## bare Mo(110) versus 4H-SiC(0001), with one H on each top Si atom, initial uptake of MoO2Cl2 with no inhibitor, p_precursor = 10 Pa
transition-state theory on optB88-vdW//r2SCAN+rVV10 (no better than guessing on published processes) results
remark: r2SCAN+rVV10 missed its lab check on sticking probabilities; first steps on ideal surfaces, not a film's selectivity; this approach missed its lab check on selectivity; uptake on Mo(110) may be too high
log10 of the uptake rate on Mo(110) over that on H-terminated SiC (250 °C): 12.9